Calculated properties

- HoY7O12 in I2_12_12_1: HSE06 hybrid DFT lattice thermal conductivity (LTC) along the highest-LTC direction, HSE06-BTE, 300 K 10.42 W/(m K)
- In2Te2Se in Cc, temperature: 300: HSE06 hybrid DFT lattice thermal conductivity (LTC) along the highest-LTC direction, HSE06-BTE, 300 K 2.30 W/(m K), Tr(κ_L)/3 of the isotope-pure crystal at 300 K from the phonon Boltzmann equation with HSE06 1.84 W/(m K), fractional four-phonon scattering rate Γ_4/Γ_tot of heat-carrying phonons at 300 K from the HSE06 Boltzmann transport equation (BTE) 21.1 %, MFP below which phonons contribute 50% of κ_lat at 300 K (HSE06, BTE) 60.9 nm, lattice thermal conductivity along the a axis at 300 K from the Boltzmann transport equation with HSE06 1.97 W/(m K), HSE06-BTE κ_l ∥ b at 300 K 1.50 W/(m K)